DFT results

[MACE-MPA-0 (machine-learned potential)] ZnCu4S4Te in I-4, no. 82: lowest optical phonon frequency at Γ (imaginary shown as negative) = 66.30 cm-1
[PET-OMAD-S (machine-learned potential)] CdSnSeTe in R3m, no. 160: average volume per atom = 35 Å³/atom
[HSE] Al4NAs2Sb in I-4, no. 82, with the lattice vectors of Ga4NAs2Sb: calculated bandgap = 0.7 eV
[HSE] CdRhNiPb in F-43m, no. 216: formation enthalpy = 0.0 eV/atom
[HSE] ordered Cd0.75Hg0.25Se in R3m, no. 160, with the lattice vectors of Cd3HgS4: calculated bandgap = 1.1 eV
[PET-OMAD-S (machine-learned potential)] MgCdZn2O4 in Amm2, no. 38: K0 = 113 GPa
[HSE] In7N3Sb4 in R3: lowest optical phonon frequency at Γ (imaginary shown as negative) = 48.13 cm-1
[r²SCAN] ZrTa3C4 in Pm-3m, no. 221: formation enthalpy = -0.8 eV/atom
[HSEsol] Ta2WNi in P4/mmm, no. 123: lowest optical phonon frequency at Γ (imaginary shown as negative) = 85.97 cm-1
[r²SCAN] MgCdSSe in P3m1, no. 156, at 8 GPa: volume strain εV = -10.89 %
[PET-OMat-S (machine-learned potential)] Nb2AuC in P63/mmc, no. 194: K0 = 175 GPa
[N12] K2GeCl6 in I4/m, no. 87, applied [100]–[001] shear of +4.5%: calculated bandgap = 2.1 eV
[r²SCAN] NaAuO2 in Cmcm, no. 63: average volume per atom = 15 Å³/atom
[mBEEF] AgCuCdSiTe4 in I-4, no. 82: conduction-band effective mass = 0.09 m_0
[GGA-PBEsol] V2Mn in I4/mmm, no. 139, (110)-plane biaxial strain: -1.5%, cell clamped out of plane: density of states within about 0.2 eV of the Fermi energy = 0.465 states/eV per atom, average electron speed at the Fermi level = 5.505 10⁵ m/s, energy relative to the unstrained structure = 9.251 meV/atom, average in-plane stress (tensile positive) = -8.709 GPa
[PBEsol+DMFT] A15 Ti3Hg: largest local d moment surviving at long times in the paramagnet = 0.174 μ_B, maximum equal-time d-shell moment = 1.697 μ_B, quasiparticle mass enhancement = 1.242